ωB97M-V//r²SCAN+rVV10 gives the reaction N-H* + Mo(MeCp)(CO)2(NO) → N-Mo(CO)2(NO)* + MeCpH (Mo(MeCp)(CO)2(NO) = dicarbonyl(methylcyclopentadienyl)(nitrosyl)molybdenum) on (3 NH2 + 1 NH3) per 4 top Al atoms on AlN(0001) (1.00 nm² cell) (remark: r2SCAN+rVV10 missed its lab check on barriers; a higher saddle may lie on the way; the polar slab has an unscreened field) a surface reaction barrier starting from the adsorbed state of 3.33 eV and an ETS relative to the separated reactants of 2.57 eV.
r²SCAN+rVV10 predicts that a freestanding (100)-oriented HfO2 thin film 6 cation layers thick, cut from the ferroelectric orthorhombic Pca2_1 phase (polar axis c, with 2 HF taken up on each face per 25 Å² cell) (remark: not checked against measurements) has a cation layer 1–2 spacing (surface layer = 1, avg. of both sides) of 2.623 Å, a cation layer 2–3 spacing (surface layer = 1, avg. of both sides) of 2.612 Å and a cation layer 3–4 spacing (surface layer = 1, avg. of both sides) of 2.612 Å.
DFT-r2SCAN gives a freestanding nanowire (growth direction [111], diameter 1.64 nm) of molybdenum (Mo) [Im-3m] (37 atoms per repeat) a Fermi-level DOS per atom of 0.785 states/(eV atom).
DFT-r2SCAN predicts that substitutional hafnium (Hf_In) with additional hydrogen near the a-HfO2/a-In3GaZn2O8 heterointerface (3.1 Å into the amorphous In3GaZn2O8 from interface 1) (remark: one site in one model; not checked against measurements) has a binding energy with respect to atomic H (positive = exothermic binding) at EF = EV of amorphous In3GaZn2O8 of 3.87 eV, an energy required to remove the H atom to a free atom, with the Fermi level at midgap of amorphous In3GaZn2O8 of 3.27 eV and an energy released on binding a free H atom, with the Fermi level at the conduction-band minimum of amorphous In3GaZn2O8 of 2.68 eV.